Computed values

According to PBEsol ΔSCF on r2SCAN+rVV10 geometries, a surface Zr atom (bonded to 6 O, and to O of the adsorbate; 1.0 Å below the adsorbate-free surface's top heavy atom) beside the adsorbed product of the step O-H* + AlMe2(OiPr) → O-AlMe(OiPr)* + CH4 on hydroxylated monoclinic ZrO$_{2}$(001) surface (7.5 bridging OH/nm²) (0.93 nm⁻² coverage) (remark: its lab check passed, but had no case like this; its calibration, in a metal, may not carry over; the product may have lower forms; less sure for a transition metal in a compound) has a Zr 3d5/2 BE (vs. E$_{vac}$ of the adsorbate-free surface, one-point calibration to experiment) of 186.17 eV.